Calculations on oxygen vacancy near the interface of silicon (110) with SiO2 (within a-SiO2, 3.4 Å beyond interface 2, first shell of 2 Si) with r²SCAN (remark: one site in one model; shallow levels aren't counted) yield a stable charge across the gap of Si of 0.00 e.